Calculated properties

According to hybrid DFT (HSE06), Ba5Al4Ge2O7 (P-31c) has a calculated energy band gap of 0.79 eV.
According to r2SCAN, with faces that a learned potential relaxed and DFT didn't, Ga$_{2}$Ti$_{4}$O$_{9}$ (C2/c, no. 15) has an E$_{form}$ of a 5 nm particle from MLFF-relaxed slabs not re-relaxed in DFT of -2.724 eV per atom.
According to hybrid DFT (HSE06), Rb$_{3}$Ta$_{3}$W$_{13}$S$_{32}$ (P$\bar{6}$m2, no. 187) has a calculated band gap with SOC of 1.90 eV.
According to r2SCAN+rVV10, CsSc$_{21}$As$_{18}$Te$_{6}$ (P$\bar{3}$1m, no. 162) has a weighted surface energy of the Wulff shape of 0.43 J/m^2, a Wulff area fraction of the main facet family of 60 %, a degree of flatness of the equilibrium particle shape of 3.65, an elongation of the equilibrium crystal habit of 1, a sphericity of the Wulff shape of 0.67 and an E$_{f}$ of a 5 nm nanoparticle of -1.407 eV per atom.
According to DFT (r2SCAN), LiCu$_{4}$In (F$\bar{4}$3m, no. 216) has a formation enthalpy of -0.10 eV per atom.
According to r2SCAN+rVV10, Ba4SmSbS4 (I4/m) (remark: 4f moments left out) has a magnetic moment per atom of 0.00 μB per atom.
At the DFT-PBEsol level, Cu$_{14}$Ni$_{2}$Te$_{15}$ (Pm, no. 6) shows a cell volume per atom of 21.7 Å3/atom.
At the hybrid DFT (HSE06) level, NiTi$_{11}$O$_{24}$ (Pmma, no. 51) shows a calculated energy band gap of 1.87 eV.
At the PET-MAD, by classical dynamics at 300 K level, Zr3O3N2 (Cmcm) (temperature: 1200) shows a linear expansion coefficient α at 300 K from uMLIP molecular dynamics of 6.0 ×10⁻⁶ K⁻¹.
At the r2SCAN+U level, Cu3VO4 (R3c) shows a D$_{calc}$ of 5.08 g cm⁻³ and a decomposition energy ΔE$_{d}$ (compound minus competing phases) of 76 meV/atom.
At the DFT (r2SCAN) level, In$_{16}$Sn$_{15}$TeO$_{56}$ (R$\bar{3}$m, no. 166) shows a cell volume per atom of 12.3 Å3/atom.
According to DFT (r2SCAN), the Sc$_{7}$Pd$_{40}$Sn$_{8}$Si (110) surface (I4/mmm, no. 139) has a surface energy σ of 1.48 J/m^2.
At the DFT (r2SCAN) level, Ca2CrN3 (C2/c) shows a shear modulus of 52 GPa and a Young's modulus E of 134 GPa.
At the DFT (r2SCAN) level, Mg5RhPd5Pb (P4/mmm) shows a D$_{calc}$ of 8.20 g cm⁻³, a decomposition energy ΔE$_{d}$ (compound minus competing phases) of 32 meV/atom, a cohesive energy of 3.70 eV per atom and a total density of states (TDOS) at E$_{F}$ of 0.28 per eV per atom.
According to DFT (r2SCAN), the (110) surface of Cd2Sb2O7 (Fd-3m) has an ionization potential (IP) of 6.15 eV.
According to hybrid DFT (HSE06), KNaLa2V2O8 (P21/m) has a calculated minimum direct band gap of 2.52 eV.
According to DFT (r2SCAN), NaSr3SiS3 (P-42m) has a cell volume per atom of 26.9 Å3/atom.
At the DFT (r2SCAN) level, a neutral vacancy on the Mo sublattice (V$_\text{Mo}$) in Mo$_{3}$(P$_{2}$O$_{7}$)$_{2}$ (P$\bar{1}$, no. 2) shows a total magnetic moment change ΔM upon vacancy formation of 3.69 μB.
At the DFT (r2SCAN) level, the (0001) surface of Os3Ir2B (P-6m2) (slab: large) shows a N adsorption energy (r2SCAN) of -1.25 eV, an O adsorption energy (r2SCAN) of -0.42 eV and a r²SCAN adsorption energy difference ΔE_N* − ΔE_O* of -0.83 eV.
According to DFT (r2SCAN), Ba$_{4}$CoTa$_{2}$NbO$_{12}$ (R$\bar{3}$m, no. 166) (remark: the magnetic order is undecided) has a magnetic moment per atom of 0.00 μB per atom.
According to DFT (r2SCAN), the (001) surface of Cs11KMg2Ge16 (P21) has a surface energy σ of 0.22 J/m^2.
At the DFT (r2SCAN) level, GdHf$_{6}$NbO$_{16}$ (P1, no. 1) shows a cell volume per atom of 11.9 Å3/atom.
According to r2SCAN+rVV10, Nd$_{11}$As$_{12}$Se$_{11}$ (Pm, no. 6) has an elongation of the equilibrium crystal habit of 1.02, a degree of flatness of the equilibrium particle shape of 1.53, a Wulff area fraction of the main facet family of 41 %, a weighted surface energy of the Wulff shape of 0.77 J/m^2 and an E$_{f}$ of a 5 nm nanoparticle of -1.465 eV per atom.
According to RPBE, the (0001) surface of Mn3SnBi (R-3m) (slab: large) has a ΔE_H (RPBE) of -0.47 eV, a ΔE_Cl (RPBE) of -1.34 eV and a RPBE adsorption energy of H relative to that of Cl of 0.87 eV.